Crystal, Case, Theory, Remark, Result
methylated amorphous SiO₂ with 2.8 Si-CH₃/nm² and 1.4 OH/nm² (model of SiOCH), "reaction O-H* + SiMe(NMe2)3 → O-SiMe(NMe2)2* + HNMe2 (SiMe(NMe2)3 = tris(dimethylamino)(methyl)silane), supercell area 1.45 nm², p_gas = 10 Pa", transition-state theory on ωB97M-V//r2SCAN+rVV10, r2SCAN+rVV10 missed its lab check on sticking probabilities; one patch of a glass that a learned potential made; the slab may have a lower form, "common logarithm of the net per-site reaction rate in s⁻¹ at 150 °C, competition from other reactions ignored -1.3; common logarithm of the net per-site reaction rate in s⁻¹ at 250 °C, competition from other reactions ignored -1.8; common logarithm of the net per-site reaction rate in s⁻¹ at 350 °C, competition from other reactions ignored -2.1; common logarithm of the net per-site reaction rate in s⁻¹ at 450 °C, competition from other reactions ignored -2.3"
"W (110), bare", "reaction Mo(PhEt)2 → C16H19Mo* + H* (by C-H scission; Mo(PhEt)2 = bis(ethylbenzene)molybdenum) at a full inhibitor layer of butylphosphonic acid (bound by BuPO3H2 → PC4H10O3* + ½ H2; 5.4 per nm²), less one molecule per cell,, supercell area 1.48 nm², p_gas = 10 Pa", transition-state theory on optB88-vdW//r2SCAN+rVV10, not checked against measurements; an unconfirmed saddle; assumes that the H is carried off; the reference layer relaxed to a lower form; with estimated vibrations, "common logarithm of the net per-site reaction rate in s⁻¹ at 150 °C, competition from other reactions ignored -18.9; common logarithm of the net per-site reaction rate in s⁻¹ at 250 °C, competition from other reactions ignored -15.9; common logarithm of the net per-site reaction rate in s⁻¹ at 350 °C, competition from other reactions ignored -13.8"
"Mo (110), bare", "reaction Mo(CO)6 → Mo(CO)5* + CO* at a full inhibitor layer of ethanethiol (bound by EtSH → C2H5S* + ½ H2; 5.9 per nm²), less one molecule per cell,, supercell area 1.54 nm², p_gas = 10 Pa", transition-state theory on rev-vdW-DF2//r2SCAN+rVV10, "not checked against measurements; from a constrained structure, not a true saddle; the inhibitors move aside, over an unknown barrier; the top may be a constrained point on the way into the layer; with estimated vibrations", "common logarithm of the net per-site reaction rate in s⁻¹ at 150 °C, competition from other reactions ignored -17.1; common logarithm of the net per-site reaction rate in s⁻¹ at 250 °C, competition from other reactions ignored -14.2; common logarithm of the net per-site reaction rate in s⁻¹ at 350 °C, competition from other reactions ignored -12.1"
"Ru (0001), bare", "reaction HfCl4 → HfCl3* + Cl* at a full inhibitor layer of 3-hexyne (bound by hexyne → C6H9* + ½ H2; 3.2 per nm²), supercell area 1.57 nm², p_gas = 10 Pa", transition-state theory on r2SCAN+rVV10, "not checked against measurements; an unconfirmed saddle; the product can fall back, so it assumes a further step that takes 1 s; with estimated vibrations", "common logarithm of the net per-site reaction rate in s⁻¹ at 150 °C, competition from other reactions ignored -16.3; common logarithm of the net per-site reaction rate in s⁻¹ at 250 °C, competition from other reactions ignored -15.7; common logarithm of the net per-site reaction rate in s⁻¹ at 350 °C, competition from other reactions ignored -15.3"
β-Si₃N₄(0001) with 6.0 × 10¹⁴ cm⁻² OH and 6.0 × 10¹⁴ cm⁻² NH, "reaction O-[C4H12NSi]* + HfCl4 → O-HfCl3* + [C4H12NSi]Cl at a full inhibitor layer of bis(dimethylamino)dimethylsilane (bound by SiMe2(NMe2)2 + H* → SiC4H12N* + C2H7N; 2.0 per nm²), supercell area 1.50 nm², p_gas = 10 Pa", transition-state theory on rev-vdW-DF2//r2SCAN+rVV10, not checked against measurements; the slab has a lower form; with estimated vibrations, "common logarithm of the net per-site reaction rate in s⁻¹ at 150 °C, competition from other reactions ignored -22.0; common logarithm of the net per-site reaction rate in s⁻¹ at 250 °C, competition from other reactions ignored -18.0; common logarithm of the net per-site reaction rate in s⁻¹ at 350 °C, competition from other reactions ignored -15.3"
amorphous Al₂O₃ with 7.2 OH/nm², "reaction APTES → C9H22NO3Si* + H* (by N-H scission; APTES = (3-aminopropyl)triethoxysilane), supercell area 1.11 nm², p_gas = 10 Pa", transition-state theory on r2SCAN+rVV10, "this method missed its lab check on sticking probabilities; crowded by its periodic images; one patch of a glass that a learned potential made; the product can fall back, so it assumes a further step that takes 1 s; the slab has a lower form; with estimated vibrations", "common logarithm of the net per-site reaction rate in s⁻¹ at 150 °C, competition from other reactions ignored -15.6; common logarithm of the net per-site reaction rate in s⁻¹ at 250 °C, competition from other reactions ignored -12.8; common logarithm of the net per-site reaction rate in s⁻¹ at 350 °C, competition from other reactions ignored -11.1; common logarithm of the net per-site reaction rate in s⁻¹ at 450 °C, competition from other reactions ignored -11.6"
amorphous HfO₂ with 6.7 OH/nm², "reaction O-H* + HfCl4 → O-HfCl3* + HCl at a full inhibitor layer of ethanol (bound by EtOH + OH* → C2H5O* + H2O; 5.9 per nm²), less one molecule per cell,, supercell area 1.19 nm², p_gas = 10 Pa", transition-state theory on rev-vdW-DF2//r2SCAN+rVV10, not checked against measurements; one patch of a glass that a learned potential made; with estimated vibrations, "common logarithm of the net per-site reaction rate in s⁻¹ at 150 °C, competition from other reactions ignored -8.6; common logarithm of the net per-site reaction rate in s⁻¹ at 250 °C, competition from other reactions ignored -7.2; common logarithm of the net per-site reaction rate in s⁻¹ at 350 °C, competition from other reactions ignored -6.3"
bare Cu(111), "reaction [C4H9S]* + AlCl3 → Cl* + [C4H9S]AlCl2 at a full inhibitor layer of butanethiol (bound by BuSH → C4H9S* + ½ H2; 6.1 per nm²), 1.48 nm² cell, gas at 10 Pa", transition-state theory on r2SCAN+rVV10, not checked against measurements; with estimated vibrations, "common logarithm of the net per-site reaction rate in s⁻¹ at 150 °C, competition from other reactions ignored -19.5; common logarithm of the net per-site reaction rate in s⁻¹ at 250 °C, competition from other reactions ignored -15.7; common logarithm of the net per-site reaction rate in s⁻¹ at 350 °C, competition from other reactions ignored -13.0"
pristine TiN(100), "reaction W(CO)6 → W(CO)5* + CO* at a full inhibitor layer of butanethiol (bound by BuSH → C4H9S* + ½ H2; 5.6 per nm²), supercell area 1.78 nm², p_gas = 10 Pa", transition-state theory on optB88-vdW//r2SCAN+rVV10, "not checked against measurements; from a constrained structure, not a true saddle; its electronic state is in doubt; the final products' energy is unknown; the inhibitors move aside, over an unknown barrier; the reference layer relaxed to a lower form; with estimated vibrations", "common logarithm of the net per-site reaction rate in s⁻¹ at 150 °C, competition from other reactions ignored -64.1; common logarithm of the net per-site reaction rate in s⁻¹ at 250 °C, competition from other reactions ignored -52.2; common logarithm of the net per-site reaction rate in s⁻¹ at 350 °C, competition from other reactions ignored -44.1"